First-principles data

Rb2Se5 (C2/m)
functional: r²SCAN+rVV10
dielectric factor 1/ε∞ − 1/ε_0 in the Fröhlich cooling rate: 0.0799

MgCdSn2P4 (I-4)
functional: DFT (r2SCAN)
dielectric factor 1/ε∞ − 1/ε_0 in the Fröhlich cooling rate: 0.0240

Na1 Nb1 S2 (P6₃/mmc)
functional: DFT (r2SCAN)
dielectric factor 1/ε∞ − 1/ε_0 in the Fröhlich cooling rate: 0.0149